First-principles data

Calculations on orthorhombic Sr2ScAlS5 [Cmc21] with r²SCAN yield an average phonon frequency of the Sr atoms of 112 cm⁻¹, an average phonon frequency of the Sc atoms of 211 cm⁻¹, an average phonon frequency of the Al atoms of 325 cm⁻¹ and an average phonon frequency of the S atoms of 231 cm⁻¹.
With r2SCAN+rVV10, we obtain for ordered BaTe<sub>0.5</sub>Se<sub>0.5</sub> [R-3m] an average phonon frequency of the Ba atoms of 84 cm⁻¹, an average phonon frequency of the Te atoms of 86 cm⁻¹ and an average phonon frequency of the Se atoms of 104 cm⁻¹.
With r2SCAN+U, we obtain for Ag<sub>5</sub>Cr<sub>2</sub>F<sub>12</sub> [C2/m] an average phonon frequency of the Ag atoms of 95 cm⁻¹, an average phonon frequency of the Cr atoms of 330 cm⁻¹ and an average phonon frequency of the F atoms of 273 cm⁻¹.
Calculations on InAl3As4 [P-43m] with r²SCAN yield an average phonon frequency of the In atoms of 129 cm⁻¹, an average phonon frequency of the Al atoms of 295 cm⁻¹ and an average phonon frequency of the As atoms of 176 cm⁻¹.
With r²SCAN, we obtain for CuGaTeS [Cc] an average phonon frequency of the Cu atoms of 120 cm⁻¹, an average phonon frequency of the Ga atoms of 168 cm⁻¹, an average phonon frequency of the Te atoms of 123 cm⁻¹ and an average phonon frequency of the S atoms of 267 cm⁻¹.
With r2SCAN+rVV10, we obtain for Al(OH)<sub>2</sub>Cl·2H<sub>2</sub>O [C2/c] an average phonon frequency of the Al atoms of 431 cm⁻¹, an average phonon frequency of the O atoms of 471 cm⁻¹, an average phonon frequency of the H atoms of 1647 cm⁻¹ and an average phonon frequency of the Cl atoms of 125 cm⁻¹.
With r2SCAN+rVV10, we obtain for Cs<sub>2</sub>Gd<sub>6</sub>N<sub>2</sub>Te<sub>7</sub> [C2/m] an average phonon frequency of the Cs atoms of 51 cm⁻¹, an average phonon frequency of the Gd atoms of 110 cm⁻¹, an average phonon frequency of the N atoms of 434 cm⁻¹ and an average phonon frequency of the Te atoms of 95 cm⁻¹.
Calculations on Rb2ScSi4O10F [I4/m] with r²SCAN yield an average phonon frequency of the Rb atoms of 91 cm⁻¹, an average phonon frequency of the Sc atoms of 297 cm⁻¹, an average phonon frequency of the Si atoms of 603 cm⁻¹, an average phonon frequency of the O atoms of 502 cm⁻¹ and an average phonon frequency of the F atoms of 258 cm⁻¹.
With r2SCAN+U, we obtain for Ba3FeIr2O9 [P63/mmc] a mean phonon frequency of 289 cm⁻¹, a Debye temperature from the first moment of the phonon density of states of 554 K, a largest gap in the phonon spectrum of 84 cm⁻¹, a zero-point energy of 53.7 meV per atom and a specific heat at constant volume at 298 K of 0.311 J/g·K.
With r²SCAN, we obtain for Rb<sub>3</sub>PtH<sub>5</sub> [P4/mbm] an average phonon frequency of the Rb atoms of 66 cm⁻¹, an average phonon frequency of the Pt atoms of 74 cm⁻¹ and an average phonon frequency of the H atoms of 960 cm⁻¹.
With r2SCAN+rVV10, we obtain for laitakarite (Bi4Se3) [R-3m] an average phonon frequency of the Bi atoms of 74 cm⁻¹ and an average phonon frequency of the Se atoms of 114 cm⁻¹.
With r²SCAN, we obtain for In2CrS4 [Imma] a mean phonon frequency of 193 cm⁻¹, a Debye temperature from the first moment of the phonon density of states of 371 K, a largest gap in the phonon spectrum of 8 cm⁻¹, a zero-point energy of 35.9 meV per atom and a specific heat at constant volume at 298 K of 0.391 J/g·K.
With r²SCAN, we obtain for YAgHfS<sub>4</sub> [Imma] an average phonon frequency of the Ag atoms of 76 cm⁻¹, an average phonon frequency of the Y atoms of 146 cm⁻¹, an average phonon frequency of the Hf atoms of 108 cm⁻¹ and an average phonon frequency of the S atoms of 247 cm⁻¹.
With r²SCAN, we obtain for Ba<sub>3</sub>(VO)<sub>2</sub>(PO<sub>4</sub>)<sub>4</sub> [P-1] an average phonon frequency of the Ba atoms of 88 cm⁻¹, an average phonon frequency of the V atoms of 363 cm⁻¹, an average phonon frequency of the P atoms of 630 cm⁻¹ and an average phonon frequency of the O atoms of 491 cm⁻¹.
Calculations on Cu<sub>2</sub>CdSiS<sub>4</sub> [I-42m] with r²SCAN yield an average phonon frequency of the Cu atoms of 112 cm⁻¹, an average phonon frequency of the Cd atoms of 96 cm⁻¹, an average phonon frequency of the Si atoms of 379 cm⁻¹ and an average phonon frequency of the S atoms of 278 cm⁻¹.
Calculations on YBiOS<sub>2</sub> [P4/nmm] with r2SCAN+rVV10 yield an average phonon frequency of the Y atoms of 174 cm⁻¹, an average phonon frequency of the Bi atoms of 86 cm⁻¹, an average phonon frequency of the O atoms of 429 cm⁻¹ and an average phonon frequency of the S atoms of 191 cm⁻¹.
With r2SCAN+rVV10, we obtain for AgAlGeTe<sub>4</sub> [I-4] an average phonon frequency of the Ag atoms of 81 cm⁻¹, an average phonon frequency of the Al atoms of 274 cm⁻¹, an average phonon frequency of the Ge atoms of 180 cm⁻¹ and an average phonon frequency of the Te atoms of 104 cm⁻¹.
With r²SCAN, we obtain for InGaO<sub>3</sub> [R-3] an average phonon frequency of the In atoms of 177 cm⁻¹, an average phonon frequency of the Ga atoms of 228 cm⁻¹ and an average phonon frequency of the O atoms of 453 cm⁻¹.
With r2SCAN+U, we obtain for Y<sub>2</sub>MnCrO<sub>6</sub> [P2<sub>1</sub>/c] an average phonon frequency of the Y atoms of 183 cm⁻¹, an average phonon frequency of the Mn atoms of 298 cm⁻¹, an average phonon frequency of the Cr atoms of 318 cm⁻¹ and an average phonon frequency of the O atoms of 427 cm⁻¹.
Calculations on rhombohedral Rb4La3CeSe8 [R-3m] with r2SCAN+rVV10 yield an average phonon frequency of the Rb atoms of 79 cm⁻¹, an average phonon frequency of the La atoms of 109 cm⁻¹, an average phonon frequency of the Ce atoms of 108 cm⁻¹ and an average phonon frequency of the Se atoms of 120 cm⁻¹.
Calculations on CuSe2O5 [C2/c] with r2SCAN+rVV10 yield an average phonon frequency of the Cu atoms of 198 cm⁻¹, an average phonon frequency of the Se atoms of 253 cm⁻¹ and an average phonon frequency of the O atoms of 432 cm⁻¹.
Calculations on BiMnIrO<sub>6</sub> [P4<sub>2</sub>nm] with r2SCAN+U yield an average phonon frequency of the Bi atoms of 132 cm⁻¹, an average phonon frequency of the Mn atoms of 241 cm⁻¹, an average phonon frequency of the Ir atoms of 190 cm⁻¹ and an average phonon frequency of the O atoms of 402 cm⁻¹.
With r²SCAN, we obtain for Sm<sub>4</sub>O<sub>4</sub>Se<sub>3</sub> [Amm2] an average phonon frequency of the Sm atoms of 136 cm⁻¹, an average phonon frequency of the O atoms of 410 cm⁻¹ and an average phonon frequency of the Se atoms of 131 cm⁻¹.
With r²SCAN, we obtain for NaSr<sub>3</sub>RhO<sub>6</sub> [R-3c] a mean phonon frequency of 285 cm⁻¹, a Debye temperature from the first moment of the phonon density of states of 547 K, a largest gap in the phonon spectrum of 0 cm⁻¹, a zero-point energy of 53.0 meV per atom and a specific heat at constant volume at 298 K of 0.474 J/g·K.
Calculations on defect chalcopyrite ZnGa2Se4 [I-4] with r²SCAN yield an average phonon frequency of the Zn atoms of 143 cm⁻¹, an average phonon frequency of the Ga atoms of 178 cm⁻¹ and an average phonon frequency of the Se atoms of 155 cm⁻¹.
With r2SCAN+U, we obtain for BaFe<sub>4</sub>O<sub>7</sub> [P6<sub>3</sub>/m] an average phonon frequency of the Ba atoms of 90 cm⁻¹, an average phonon frequency of the Fe atoms of 264 cm⁻¹ and an average phonon frequency of the O atoms of 417 cm⁻¹.
With r2SCAN+rVV10, we obtain for CdInSbTe [R3m] an average phonon frequency of the Cd atoms of 94 cm⁻¹, an average phonon frequency of the In atoms of 114 cm⁻¹, an average phonon frequency of the Sb atoms of 122 cm⁻¹ and an average phonon frequency of the Te atoms of 106 cm⁻¹.
With r²SCAN, we obtain for TmPS [Pnma] a mean phonon frequency of 215 cm⁻¹, a Debye temperature from the first moment of the phonon density of states of 412 K, a largest gap in the phonon spectrum of 24 cm⁻¹, a zero-point energy of 39.9 meV per atom and a specific heat at constant volume at 298 K of 0.291 J/g·K.
Calculations on SnGeS<sub>3</sub> [P2<sub>1</sub>/c] with r2SCAN+rVV10 yield an average phonon frequency of the Sn atoms of 81 cm⁻¹, an average phonon frequency of the Ge atoms of 207 cm⁻¹ and an average phonon frequency of the S atoms of 235 cm⁻¹.
Calculations on InBF<sub>4</sub> (indium(I) tetrafluoroborate) [Pnma] with r²SCAN yield an average phonon frequency of the In atoms of 50 cm⁻¹, an average phonon frequency of the B atoms of 889 cm⁻¹ and an average phonon frequency of the F atoms of 321 cm⁻¹.
Calculations on Rb2KScF6 [P21/c] with r²SCAN yield an average phonon frequency of the Rb atoms of 72 cm⁻¹, an average phonon frequency of the K atoms of 160 cm⁻¹, an average phonon frequency of the Sc atoms of 315 cm⁻¹ and an average phonon frequency of the F atoms of 232 cm⁻¹.
With r2SCAN+rVV10, we obtain for YInSeS [P-6m2] an average phonon frequency of the Y atoms of 146 cm⁻¹, an average phonon frequency of the In atoms of 48 cm⁻¹, an average phonon frequency of the Se atoms of 129 cm⁻¹ and an average phonon frequency of the S atoms of 202 cm⁻¹.